Simulation summary

## cubic GeC7 (space group P-43m, #215)
RPA@r2SCAN results
energy of mixing from Ge and C in the Fd-3m structure: 683.3 meV/atom